Calculations on the Σ99 (557)[1-10] symmetric tilt grain boundary in fcc Au with RPBE (remark: not checked against measurements; a lower structure may exist; the work of separation may be too high; may depend on the cell's size) yield a work of separation, W_sep of 0.90 J m-2.
Calculations on the Σ11 (77-1)/(-5-57)[1-10] asymmetric tilt grain boundary in diamond-cubic Si with DFT-HSE06 (remark: not checked against measurements; a lower structure may exist; may depend on the cell's size) yield a work of separation, W_sep of 2.56 J m-2.